First-principles data

According to PBE0-D3(BJ)//ωB97X-D3(BJ), the gas-phase reaction Ru(chd)(CO)2 + C6H5OH → RuH(OC6H5)(chd)(CO)2 (second reactant: a molecular model of a phenolic hydroxyl; surface modeled: an oxidised carbon mask, or a resist; chd: 1,3-cyclohexadiene) (remark: not checked against measurements) has a reaction enthalpy at 298 K of -12.3 kJ/mol.
According to r2SCAN ΔSCF, the nearest metal to an H on metal at an O vacancy holding one H (charge +1) in amorphous In-Zn oxide (In:Zn = 1:5) (remark: not checked against measurements; a learned potential made the glass; without the cell's charged background, about 0.2 eV higher per unit of positive charge; some sites include a lasting rearrangement of the glass) has a core-level Zn 2p binding-energy shift (relative to its element's mean in the defect-free film, mean over 5 sites where that is Zn) of 0.29 eV, a core-level Zn 2p binding-energy shift (relative to its element's mean in the defect-free film, lowest of 5 sites where that is Zn) of 0.03 eV and a core-level Zn 2p binding-energy shift (relative to its element's mean in the defect-free film, highest of 5 sites where that is Zn) of 0.51 eV.
At the scalar-relativistic r2SCAN level, an isolated pair of neutral Sr and Ba atoms (lowest electronic state found) shows a highest occupied orbital energy (1.4 Å apart) of -2.96 eV, a highest occupied orbital energy (1.5 Å apart) of -2.92 eV, a highest occupied orbital energy (1.6 Å apart) of -2.45 eV, a highest occupied orbital energy (1.8 Å apart) of -2.39 eV, a highest occupied orbital energy (2 Å apart) of -2.45 eV and a highest occupied orbital energy (2.2 Å apart) of -2.54 eV.
According to CCSD(T)//ωB97X-D3(BJ), the gas-phase dissociation AlMe2(NMe2) → AlMe2 + NMe2 (remark: not checked against measurements) has a bond dissociation energy at 0 K of 4.15 eV.
At the ωB97M-V//ωB97X-D3(BJ) level, the gas-phase reaction CH3CH2OH + cyclo[NHSiH2NHSiH2] → CH3CH2OSiH2NHSiH2NH2 (second reactant: a molecular model of a silazane ring of two Si; surface modeled: silicon nitride) (remark: not checked against measurements; a structure keeps a stray imaginary mode) shows a reaction enthalpy at 298 K of -139.5 kJ/mol, a Gibbs energy of reaction at 100 °C and 1 bar of -85.4 kJ/mol, a Gibbs energy of reaction at 200 °C and 1 bar of -70.0 kJ/mol, a Gibbs energy of reaction at 300 °C and 1 bar of -54.6 kJ/mol and a Gibbs energy of reaction at 400 °C and 1 bar of -39.2 kJ/mol.
At the harmonic transition-state theory on RPBE//rev-vdW-DF2 level, the reaction AlH(hfac)* → Al(hfac)* + H* on Ir(111) (hfac: hexafluoroacetylacetonate) (remark: the barrier may be far too high, as the path may not begin at the reactant's lowest pose) shows a log10 of the backward rate constant in s⁻¹ (300 °C, per site at unit coverages) of 7.1.
According to PBEsol, a 4-atom Ru cluster on Cu(111) (lowest form found, unreacted with the surface) (remark: the same calculation in r2SCAN+rVV10 missed its lab check; a cluster changed between flat and heaped in this method; its magnetic state differs between methods) has a binding energy per atom against isolated adatoms (positive if bound) of 1.84 eV, an energy to detach one atom as an isolated adatom of 3.02 eV, an energy per atom relative to the bulk metal of 2.06 eV, a binding energy per atom against free atoms (positive if bound) of 5.71 eV and an energy to split into adsorbed clusters of 2 and 2 atoms of 3.18 eV.
At the r2SCAN level, Si (space group Fd-3m) (in shear on (111) along [11-2], other stresses relaxed) shows a stiffness of the softest long-wavelength acoustic wave (at 28% shear strain) of 11.3 GPa.
At the r2SCAN + a Boltzmann size-effect model level, ε-Cu3Sn (space group Pmmn, no. 59) ((110) top surface, current along [001], single crystal, fully diffuse surfaces, setting with a < b) (remark: not checked against measurements; its bulk resistivity comes from a calculation that missed its lab check) shows a thin-film resistivity at 295 K (5 nm thick) of 16.9 μΩ cm, a thin-film resistivity at 295 K (10 nm thick) of 12.1 μΩ cm and a thin-film resistivity at 295 K (20 nm thick) of 9.48 μΩ cm.
At the r2SCAN level, zb-AlN:Er with Er on 4.17% of cation sites (cell and ions relaxed to zero stress, single Al46Er2N48 SQS cell) (remark: the same calculation in HSE06 missed its lab check; 4f levels left out) shows a calculated band gap (counting any defect levels) of 3.8 eV.
According to r2SCAN+rVV10, the reaction Si-H + HCl → Si-Cl + H2 of one molecule with one Si-H bond in a-SiC:H with 42 at.% H (modeled as Si40C44H60) (attack at Si bearing 1 H and 3 C, leaving H attached to 1 Si, one 1.51 Å bond chosen as representative) (remark: barely checked against measurements; the glass is a bond-switching model; probably about 0.2 eV too low, to judge by coupled cluster on molecules) has a transition-state energy (relative to the free gas and the empty glass) of 1.62 eV and an activation barrier (from the molecule's lowest state beside the bond) of 1.57 eV.
According to r2SCAN, the Cr_Si defect in sinoite (Si2N2O) (energetically preferred configuration in each charge state) (remark: the supercell may bias an open shell's anisotropy; not checked against measurements) has a slope of the formation energy with tensile biaxial strain in the (001) plane (charge -2, Fermi level at the valence band top) of -256 meV/% and a slope of the formation energy with tensile strain under uniaxial stress along [100] (charge -2, Fermi level at the valence band top) of -137 meV/%.
According to rev-vdW-DF2//r2SCAN+rVV10, the removal of one surface atom as Al(g) on bare Al(111) following nitrogen adsorption, 14.5 × 10¹⁴ cm⁻² N added (surface area of 0.83 nm² per cell) (remark: not checked against measurements; a rebuilt layer, which a real surface needn't reach; an upper bound) has a removal energy (at the easiest site found, with any ligands taken from the surface) of 4.33 eV.
According to r2SCAN, the F–vacancy complex in W (space group Im-3m, no. 229) (F adjacent to 5 W) (remark: not checked against measurements) has a binding energy of interstitial F to the vacancy (positive if they attract, without zero-point energy) of 4.21 eV and a binding energy of interstitial F to the vacancy (positive if they attract, with zero-point energy) of 4.26 eV.
According to RPBE//r2SCAN+rVV10, the reaction N(surface) + 3/2 F2(g) → 3 F(surface) + 1/2 N2(g) on AlN(10-10), initially unterminated, after 3.2 N/nm² were exchanged for 3 F each (surface area of 0.93 nm² per cell) (remark: not checked against measurements) has a mean reaction energy (from zero up to this coverage) of -12.66 eV.
At the HSE06 level, an extra H atom at an interstitial site in a stack of monoclinic ZrO2(010) between TiN(001) electrodes (depth in electrode 3.6 Å (from interface 2), sheet density 9.2×10¹³ cm⁻²) (remark: one site in one model; not checked against measurements) shows a formation energy at the electrode's Fermi level (against H2 molecules) of 2.26 eV.